Computed values

| compound | space group | method | result |
|---|---|---|---|
| Cs2Te5 | Cmcm | r2SCAN+rVV10 | mass density 5.14 g/cm^3; formation energy ΔEcp relative to the most competing phases -16 meV/atom; atomisation energy per atom 2.70 eV/atom |
| TaNb5 | Cmmm | DFT-r2SCAN | net magnetization 0.00 μB per atom |
| TcP3(011) slab | Pnma | DFT-r2SCAN | vacuum work function 5.02 eV |
| ClOF8As | Pna2_1 | r2SCAN+rVV10 | compression modulus 18 GPa |